Crystal & Space group & System & Theory & Remark & Result \\
\hline
hafnium(III) nitride & - & (11$\bar{2}$0)-cut slab, about 8 Å thick, with molybdenum in place of the outermost hafnium & HSE12 & - & electronic DOS in a window of about ±0.2 eV centered on the Fermi energy 0.294 states/eV per atom \\
TiCoGa$_2$ & - & (001)-cut slab, about 9 Å thick, orientation given in the ordered crystal's axes, with indium in place of the outermost gallium & PBEsol & - & electronic DOS in a window of about ±0.2 eV centered on the Fermi energy 0.510 states/eV per atom \\
RbCuTe3 & C2/c & - & r²SCAN & doubtful & electronic DOS in a window of about ±0.2 eV centered on the Fermi energy 0.262 states/eV per atom \\
Fe$_2$Sn$_{13}$(100) slab & P$\bar{1}$, #2 & d$_{slab}$ = 13.6 Å & N12 & - & electronic DOS in a window of about ±0.2 eV centered on the Fermi energy 0.498 states/eV per atom \\
SnSeTe(100) slab & C2/m, #12 & d$_{slab}$ = 11.6 Å & LDA & - & electronic DOS in a window of about ±0.2 eV centered on the Fermi energy 0.290 states/eV per atom \\
Co$_2$NiAg(110) slab & P4mm, #99 & d$_{slab}$ = 7.3 Å & AM05 & - & electronic DOS in a window of about ±0.2 eV centered on the Fermi energy 1.013 states/eV per atom; spin polarization ratio near the Fermi energy -67.60 %; largest single-site spin moment (m$_{max}$) 1.816 μB \\
VHf$_3$NbC$_5$ & - & (010)-cut slab, ~9 Å thick, indexed on the ordered crystal's axes & PBEsol & - & electronic DOS in a window of about ±0.2 eV centered on the Fermi energy 0.234 states/eV per atom \\
ZrAuZn2 & Fm-3m & (110) surface, 9.0 Å film & r2SCAN+SOC & doubtful & electronic DOS in a window of about ±0.2 eV centered on the Fermi energy 0.458 states/eV per atom \\